Simulation summary

Calculations on TiAg₄Al (No. 65) with MACE-MPA-0 (machine-learned potential) yield a shear modulus (Hill average) of 26.10 GPa, a Young's modulus (Hill average) of 71.85 GPa, a Poisson's ratio (Hill average) of 0.377, a longitudinal speed of sound in a polycrystal of 4.008 km/s, a transverse speed of sound in a polycrystal of 1.783 km/s and an elastic Debye temperature of 232.6 K.
With rigid-ion Morse (force field), we obtain for Sr₂ZrSnO₆ (No. 12) a shear modulus (Hill average) of 76.48 GPa, a Young's modulus (Hill average) of 197.2 GPa, a Poisson's ratio (Hill average) of 0.289, a longitudinal speed of sound in a polycrystal of 6.663 km/s, a transverse speed of sound in a polycrystal of 3.627 km/s and an elastic Debye temperature of 502.9 K.
With PET-OMat-S (machine-learned potential), we obtain for ordered TaW₀.₅Mo₀.₅As₂ (No. 38) a shear modulus (Hill average) of 102.3 GPa, a Young's modulus (Hill average) of 257.6 GPa, a Poisson's ratio (Hill average) of 0.259, a longitudinal speed of sound in a polycrystal of 5.230 km/s, a transverse speed of sound in a polycrystal of 2.984 km/s and an elastic Debye temperature of 383.9 K.
With PET-MAD-S 1.6 (machine-learned potential), we obtain for Na4Br3F (Pm-3m) a shear modulus (Hill average) of 14.30 GPa, a Young's modulus (Hill average) of 35.96 GPa, a highest zone-centre vibration of the computed cell of 202.3 cm⁻¹, a Poisson's ratio (Hill average) of 0.257, a longitudinal speed of sound in a polycrystal of 3.769 km/s and a transverse speed of sound in a polycrystal of 2.155 km/s.
Calculations on RbGaAsH (No. 156) with PET-OMat-S (machine-learned potential) yield a shear modulus (Hill average) of 19.18 GPa, a Young's modulus (Hill average) of 47.32 GPa, an elastic constant C11 of 72.02 GPa, an elastic constant C12 of 17.58 GPa, an elastic constant C13 of 15.83 GPa and an elastic constant C33 of 37.31 GPa.
Calculations on ordered Zn₀.₅Cd₀.₅Se₀.₇₅Te₀.₂₅ (No. 6) with SG4 yield a shear modulus (Hill average) of 17.51 GPa, a Young's modulus (Hill average) of 47.20 GPa, a Poisson's ratio (Hill average) of 0.348, a longitudinal speed of sound in a polycrystal of 3.651 km/s and a transverse speed of sound in a polycrystal of 1.764 km/s.
With SevenNet-l3i5 (machine-learned potential), we obtain for Ca₂CuAuN (No. 123) a shear modulus (Hill average) of 29.41 GPa, a Young's modulus (Hill average) of 75.72 GPa, an elastic constant C11 of 91.95 GPa, an elastic constant C12 of 27.26 GPa, an elastic constant C13 of 40.80 GPa and an elastic constant C33 of 154.2 GPa.
With GGA-PBEsol, we obtain for BaSr3Ca2O6 (C2/m) a shear modulus (Hill average) of 56.77 GPa, a Young's modulus (Hill average) of 141.6 GPa, a highest zone-centre vibration of the computed cell of 409.4 cm⁻¹, a Poisson's ratio (Hill average) of 0.247, a longitudinal speed of sound in a polycrystal of 5.899 km/s and a transverse speed of sound in a polycrystal of 3.418 km/s.
Calculations on Nb₂TaMo₃ (No. 10) with SevenNet-0 (machine-learned potential) yield a shear modulus (Hill average) of 34.30 GPa, a Young's modulus (Hill average) of 97.91 GPa, a Poisson's ratio (Hill average) of 0.427, a longitudinal speed of sound in a polycrystal of 5.036 km/s, a transverse speed of sound in a polycrystal of 1.793 km/s and an elastic Debye temperature of 236.0 K.
Calculations on Ta2CuPdAl2 (C2/m) with GGA-PBEsol yield a shear modulus (Hill average) of 105.7 GPa, a Young's modulus (Hill average) of 267.8 GPa, a Poisson's ratio (Hill average) of 0.266, a longitudinal speed of sound in a polycrystal of 5.491 km/s, a transverse speed of sound in a polycrystal of 3.098 km/s and an elastic Debye temperature of 418.6 K.
With PET-OMat-S (machine-learned potential), we obtain for InCu₃S₂ (No. 12) a shear modulus (Hill average) of 14.22 GPa, a Young's modulus (Hill average) of 38.04 GPa, a Poisson's ratio (Hill average) of 0.338, a longitudinal speed of sound in a polycrystal of 3.202 km/s, a transverse speed of sound in a polycrystal of 1.585 km/s and an elastic Debye temperature of 201.8 K.
With MACE-MPA-0 (machine-learned potential), we obtain for Ca₂AuPd (No. 123) a shear modulus (Hill average) of 22.81 GPa, a Young's modulus (Hill average) of 59.63 GPa, an elastic constant C11 of 83.12 GPa, an elastic constant C12 of 33.30 GPa, an elastic constant C13 of 38.29 GPa and an elastic constant C33 of 78.32 GPa.